Crystal  Case  Functional  Remark  Result
alpha-AlF3 (01-12), 5-fold coordinated site  ligand transfer F* + BCl3 → Cl* + BFCl2, which hands Cl to a top Al atom (originally bonded to 5 F; already with 1 Cl in place of as many F), in-plane supercell area: 1.92 nm2  rev-vdW-DF2//r2SCAN+rVV10  not checked against measurements  energy of the most strongly bound state found (relative to the separated reactants) -1.13 eV
F-terminated bixbyite In2O3(111) (3.4 F nm⁻²)  ligand transfer F* + BCl3 → Cl* + BFCl2, which hands Cl to a top In atom (originally bonded to 3 O and 3 F), in-plane supercell area: 1.78 nm2  r2SCAN+rVV10  not checked against measurements  energy of the most strongly bound state found (relative to the separated reactants) -3.03 eV; reaction energy (from the most strongly bound state found to the separated products) 2.03 eV